DFT results

crystal	method	result
Os/GaAs(110) metal-semiconductor junction	DFT-r2SCAN	interfacial energy 1.99 J/m²
P-3m1 Ag2F(10-10)/F-43m AlAs(110) junction	r2SCAN+rVV10	minimum distance across the interface d_min 1.75 Å; interfacial dipole shift -0.299 eV
P-3m1 Sb2Te(0001)/P6_3/mmc MoSe2(0001) junction	r2SCAN+rVV10	minimum distance across the interface d_min 3.54 Å; interfacial dipole shift 0.0737 eV
P-3m1 La2O2Se(0001)/P6_3/mmc MoS2(0001) junction	r2SCAN+rVV10	W_sep 0.414 J/m²; minimum distance across the interface d_min 3.01 Å; interfacial dipole shift -0.343 eV
P-3m1 Nd2O2S(0001) on I-42d CuInS2(101)	r2SCAN+rVV10	W_sep 0.515 J/m²; minimum distance across the interface d_min 2.17 Å; interfacial dipole shift -1.19 eV
Cmce BaB2Se6(001) on P6_3/mmc CaIn2P2(10-10)	r2SCAN+rVV10 with HSE06 band edges	VBM of BaB2Se6 relative to CaIn2P2 -1.32 eV; CBM of BaB2Se6 relative to CaIn2P2 0.130 eV
Pm-3m TbMg(100)/Fm-3m Li2O(111) junction	r2SCAN+rVV10	minimum distance across the interface d_min 2.31 Å; interfacial dipole shift 2.47 eV
I4/mcm Nb5Si3(100)/Fm-3m HfN(100) junction	r2SCAN+rVV10	W_sep 2.74 J/m²; minimum distance across the interface d_min 2.25 Å; ΔΦ (Nb5Si3 relative to HfN) 1.77 eV